Calculated properties

With HSE06-D3(BJ)//r2SCAN+rVV10, we obtain for the reaction N-H* + HfCp(OMe)3 → N-Hf(C5H5)(OMe)2* + MeOH (HfCp(OMe)3 = (cyclopentadienyl)trimethoxohafnium) on AlN(0001) slab in which three of every four top aluminum atoms carry NH2 and the fourth carries NH3 (lateral cell area: 1.00 nm²) (remark: not checked against measurements; the polar slab has an unscreened field) a ΔE_rxn (separated reactants → adsorbed products) of -0.34 eV, a net reaction energy with reactants and products at infinite separation of -0.32 eV and an E_des of the gaseous product of 0.01 eV.

Calculations on the gas-phase dissociative electron attachment e⁻ + Hf(NMe2)2(OMe) → Hf(NMe2)2 + OCH3⁻ with r2SCAN-D4//ωB97X-D3(BJ) (remark: not checked against measurements) yield a minimum energy thermochemically required for the reaction at 0 K of 3.75 eV.

Calculations on an O atom (bonded to 2 Ga and 1 Zn; 3.64 Å from the defect) at an O vacancy (charge +2; the missing O was bonded to 1 Ga and 3 Zn; nearest metals Ga at 2.3 Å, Zn at 2.6 Å, Zn at 3.1 Å, Zn at 3.5 Å and Ga at 3.6 Å) in low-density a-InGaZnO4 model with ρ = 5.53 g·cm⁻³ with r2SCAN meta-GGA (remark: not checked against measurements; a learned potential made the glass; without the cell's charged background, about 0.2 eV higher per unit of positive charge; with the core hole its sign may differ) yield a ΔEB(O 1s, initial state) with respect to the pristine-film O average of 0.37 eV and an initial-state ΔBE(O 1s) vs. the same atom without the defect of 0.24 eV.

With rev-vdW-DF2, we obtain for the splitting of CHCN* into CH* and CN* on the NiSi2(111) surface with silicon as the outermost layer a TS bond distance of the cleaving C–C bond of 2.08 angstrom, an abs(ν_imag) at the TS, rigid slab of 437 cm-1, a net Bader charge of the adsorbate at the transition state of -1.95 e and a ZPE difference between transition state and initial state of -0.07 eV.

With transition-state theory on RPBE//r2SCAN+rVV10, we obtain for the reaction BH3(g) → BH2* + H* (dissociative adsorption) at the two atoms of one dimer (bare Ge and bare Ge) on otherwise Cl-covered Ge(001) with a (2×1) reconstruction (2.56 nm² slab cell) (remark: r2SCAN+rVV10 missed its lab check on barriers) a log10 k (s⁻¹) for barrier crossing from the adsorbed state, 300 °C of 11.5, a log10 k (s⁻¹) for barrier crossing from the adsorbed state, 400 °C of 11.8 and a log10 k (s⁻¹) for barrier crossing from the adsorbed state, 500 °C of 11.9.

Calculations on the Si-Si bond-breaking attack of OH⁻(aq) on the SiH(OH)2-SiH3 cluster model of silicon (3 additional explicit water molecules, 1 M etchant, associative mechanism) with r2SCAN-D4/SMD//B3LYP-D4 (remark: this method missed its lab check) yield a free energy of the pre-reaction complex with respect to the isolated reactants at 25 °C of -18.7 kJ mol⁻¹, an activation free energy ΔG‡ from the isolated reactants to TS1 at 25 °C (H transfer with formation of the Si-O bond) of 23.9 kJ mol⁻¹, a free-energy difference at 25 °C (first intermediate, an adduct, minus separated reactants) of 3.3 kJ mol⁻¹, a free energy of the Si–Si cleavage transition state TS2 at 25 °C relative to the reactants at infinite separation of 11.9 kJ mol⁻¹, a Gibbs free energy of the second intermediate (bond cleaved, new group on the central atom) relative to the separated reactants at 25 °C of -29.3 kJ mol⁻¹ and a free energy of the H-transfer transition state TS3 relative to the isolated reactants at 25 °C of -31.7 kJ mol⁻¹.

Calculations on the reaction MoO2(NH3)Cl* → MoO2(NH3)* + Cl* on Mo/N-terminated β-Mo2N(001) with harmonic transition-state theory on r2SCAN+rVV10//rev-vdW-DF2 (remark: the same calculation in rev-vdW-DF2 missed its lab check on barriers; the barrier may be too low, as DFT didn't follow the whole path) yield a 200 °C forward rate constant, log10(k/s⁻¹) of 7.6, a 300 °C forward rate constant, log10(k/s⁻¹) of 8.5, a 400 °C forward rate constant, log10(k/s⁻¹) of 9.1 and a log10 of the backward rate constant in site⁻¹ s⁻¹ at 300 °C and unit coverages of 4.6.

With rev-vdW-DF2, we obtain for C6H6/Mo(110) (simulation cell of 1.12 nm² in the surface plane) a Φ at 0.9 adsorbates per nm² of 4.17 eV, an adsorbate Bader charge, averaged over the adlayer, at 0.9 adsorbates/nm² of -0.90 e, a Φ at 1.8 adsorbates per nm² of 3.76 eV, an adsorbate Bader charge, averaged over the adlayer, at 1.8 adsorbates/nm² of -1.00 e, a Φ at 2.7 adsorbates per nm² of 3.42 eV and an adsorbate Bader charge, averaged over the adlayer, at 2.7 adsorbates/nm² of -1.18 e.